Computed values

With r2SCAN on r2SCAN+rVV10 geometries, we obtain for a substrate-free HfO₂ film 8 cation layers thick, cut parallel to the (100) plane of the tetragonal P42/nmc crystal (indexed on a 3.6 × 3.6 × 5.2 Å cell, with 3 × (O replaced by NH) on each face per 37 Å² cell) (remark: not checked against measurements; it may have no barrier to the lower form; rough, as the bare film leaves this phase; only metastable) a ΔE_rxn of the bare slab with NH₃, evolving H₂O, per O exchanged for NH (negative if exothermic) of 1.168 eV.